Calculated properties

monoclinic AgSbO₃ [C2/m, no. 12] by PET-MAD corrected by r2SCAN, by classical dynamics (remark: an upper limit) => log₁₀ of the 600 K Ag self-diffusivity D* (defect-free lattice, may be an upper limit) -8.02 log₁₀ of cm²/s, log₁₀ Ag-ion conductivity (or upper bound) of the defect-free crystal at 600 K from MD with a DFT-corrected potential -3.33 S/cm
monoclinic Ag₃VO₄ [C2/c, no. 15] by PET-MAD corrected by r2SCAN, by classical dynamics (remark: an upper limit) => log₁₀ of the 600 K Ag self-diffusivity D* (defect-free lattice, may be an upper limit) -8.19 log₁₀ of cm²/s, log₁₀ Ag-ion conductivity (or upper bound) of the defect-free crystal at 600 K from MD with a DFT-corrected potential -3.00 S/cm
AgTaWS4 [Cmcm], element: Ag, temperature: 600, vacancies: 0 by PET-MAD corrected by r2SCAN+rVV10, by classical dynamics => log₁₀ of the 600 K Ag self-diffusivity D* (defect-free lattice, may be an upper limit) -4.52 log₁₀ of cm²/s, log₁₀ Ag-ion conductivity (or upper bound) of the defect-free crystal at 600 K from MD with a DFT-corrected potential 0.34 S/cm, activation energy of silver self-diffusion in the defect-free crystal from molecular dynamics with a DFT-corrected interatomic potential 0.15 eV
triclinic Ag₇Te₄ [P1, no. 1], element: Ag, temperature: 600, vacancies: 0 by PET-MAD corrected by r2SCAN+rVV10, by classical dynamics => log₁₀ of the 600 K Ag self-diffusivity D* (defect-free lattice, may be an upper limit) -4.84 log₁₀ of cm²/s, activation energy of silver self-diffusion in the defect-free crystal from molecular dynamics with a DFT-corrected interatomic potential 0.17 eV